Simulation summary

When thallium actinium uranium telluride (Tl₃AcU₂Te₆) in C2/m is calculated with r2SCAN+rVV10, the volume is 37 Å^3/atom.

When Al₄CaSi₂O₁₁ in Cc is calculated with DFT-r2SCAN, the volume is 9 Å^3/atom.